{"formula": "a-SiO₂ terminated by OH at an areal density of 4.1 nm⁻²", "case": "band of the Si-O stretch of OH bonded to Si (the lower in wavenumber of 2 such; one mode per cell) at the reacting site before the step O-H* + O-Hf(C5H5)(NMe2)2* → (O)2Hf(C5H5)(NMe2)* + HNMe2 (earlier: HfCp(NMe2)3 binds at O-H and loses NMe2 as HNMe2), slab model with a cell area of 1.5 nm²", "xc": "rev-vdW-DF2", "remark": "such values missed their lab check in r2SCAN+rVV10; one small patch, and a learned potential made the glass", "harmonic wavenumber [cm⁻¹]": 895}